Simulation summary

Compound  Space group  Case  Method  Remark  Formation energy E_f [eV]
ZrTiCSe  P63mc  neutral Ti-on-Zr antisite, 32-atom cell, from the pure elements  DFT (PBEsol)  -  0.4
cadmium dichloride (CdCl₂)  -  neutral cadmium vacancy defect (VCd) in a sheet, 36-atom cell, Cl-rich  DFT (PBEsol)  -  2.4
ordered Sn₀.₄₃₇₅Si₀.₀₆₂₅Ge₀.₅  P1  neutral silicon-on-tin antisite defect (SiSn) (site 1 of 7), 32-atom cell, from the pure elements  DFT (PBEsol)  -  0.3
Ca₂PdZn₇  P-4m2  neutral interstitial boron atom (Bᵢ), 30-atom cell, from the pure elements  optB86b-vdW  doubtful: it includes the strain energy of another functional's geometry  1.5
RbSnBi  P6₃mc  neutral rubidium vacancy defect (VRb), 24-atom cell, from the pure elements  r2SCAN meta-GGA  -  1.8
Pd₃AgSe₆  R3  neutral selenium-on-palladium antisite defect (SePd) (site 2 of 3), 40-atom cell, from the pure elements  DFT-LDA  doubtful: it includes the strain energy of another functional's geometry  1.3
Y₃Cu₂Al  P4/mmm  neutral yttrium vacancy defect (VY) (14-fold site), 24-atom cell, from the pure elements  r2SCAN meta-GGA  -  1.8
Ti₂InN  R3m  neutral indium vacancy defect (VIn), 28-atom cell, from the pure elements  r2SCAN meta-GGA  -  1.8
Ta₂Fe₃Sn  P6₃/mmc  neutral tantalum-on-tin antisite defect (TaSn), 36-atom cell, from the pure elements  HSE06 hybrid DFT  doubtful: it includes the strain energy of another functional's geometry  0.4
HgZnSeTe  P1  neutral zinc vacancy defect (VZn) (next to 2 Se and 2 Te), 32-atom cell, from the pure elements  DFT (PBEsol)  -  2.3
Y₂Co₃Ge  P6₃/mmc  neutral yttrium vacancy defect (VY), 36-atom cell, from the pure elements  MACE-MPA-0 (machine-learned potential)  -  1.0
Ca₃Cu₂Zn₂Sb₄  P-3m1  neutral zinc-on-antimony antisite defect (ZnSb) (4-fold site), 44-atom cell, from the pure elements  DFT-LDA  doubtful: it includes the strain energy of another functional's geometry  1.7
TiNbCo₅Al  P4/mmm  neutral niobium-on-titanium antisite defect (NbTi), 32-atom cell, from the pure elements  DFT (PBEsol)  -  1.0
Ga5N4P  R3m  neutral Ga vacancy (site 2 of 5), 30-atom cell, from the pure elements  r2SCAN+D4+SOC  -  6.4
FeAg₃F₇  Cmmm  neutral silver vacancy defect (VAg) (8-fold site), 33-atom cell, from the pure elements  r2SCAN+rVV10  not the ground state  1.1
SrLaTeSe  R3m  neutral selenium vacancy defect (VSe), 28-atom cell, from the pure elements  r2SCAN+D3(BJ)-ATM  -  5.2
Y2Pd3CuGa4  P-4m2  neutral Pd vacancy (4-fold site), 30-atom cell, from the pure elements  SOGGA  doubtful: it includes the strain energy of another functional's geometry  1.6
ordered Sc₀.₅Al₀.₅N  Pm  neutral nitrogen vacancy defect (VN) (site 1 of 8), 32-atom cell, from the pure elements  HSE06 hybrid DFT  doubtful: it includes the strain energy of another functional's geometry  5.0
BaMgAu₂Ga  I-4m2  neutral gold vacancy defect (VAu), 25-atom cell, from the pure elements  r2SCAN meta-GGA  -  1.5
Mg₁₄AlSn  Amm2  neutral aluminum-on-magnesium antisite defect (AlMg) (site 2 of 7), 32-atom cell, from the pure elements  r2SCAN-L  doubtful: it includes the strain energy of another functional's geometry  0.2
CoAgCu₆  P4/mmm  neutral cobalt-on-silver antisite defect (CoAg), 32-atom cell, from the pure elements  r2SCAN meta-GGA  -  0.2
Sc5GaN6  Pmmm  neutral Sc vacancy (site 2 of 3), 48-atom cell, from the pure elements  PET-OMat-S (machine-learned potential)  -  9.0
RhGaSb  F-43m  neutral antimony vacancy defect (VSb), 24-atom cell, from the pure elements  r2SCAN meta-GGA  -  2.3
Zr₂Ti₂VC₅  R-3m  neutral vanadium vacancy defect (Va_V), 40-atom cell, from the pure elements  MACE-MPA-0 (machine-learned potential)  -  6.1
ordered Hf₂Sn₀.₅Ge₀.₅  P4/mcc  neutral hafnium vacancy defect (VHf), 24-atom cell, from the pure elements  HSE06 hybrid DFT  doubtful: it includes the strain energy of another functional's geometry  4.0
MgCd₅HgTe₇  P1  neutral magnesium-on-cadmium antisite defect (MgCd) (site 2 of 5), 28-atom cell, from the pure elements  r2SCAN meta-GGA  -  -1.0
Pt₃NiCuAl₃  R3  neutral platinum-on-aluminum antisite defect (PtAl), 32-atom cell, from the pure elements  r2SCAN meta-GGA  -  1.7
In4GaBAs6  P1  neutral In vacancy (site 2 of 4), 36-atom cell, from the pure elements  r2SCAN meta-GGA  -  3.1
Ti₅Ru₄Ga  P4/mmm  neutral ruthenium vacancy defect (VRu) (site 1 of 2), 40-atom cell, from the pure elements  r2SCAN+rVV10  doubtful  2.8
Ti₄CSb₂P  P-3m1  neutral interstitial oxygen atom (Oᵢ), 32-atom cell, from the pure elements  r2SCAN meta-GGA  -  -1.2
ordered Sn₀.₀₆₂₅Ge₀.₃₇₅Si₀.₅₆₂₅  Pm  neutral tin-on-silicon antisite defect (SnSi) (site 2 of 9), 32-atom cell, from the pure elements  DFT (PBEsol)  -  0.5
CaGa2As2O7  R32  neutral As vacancy, 36-atom cell, from the pure elements  r2SCAN+D4  -  8.0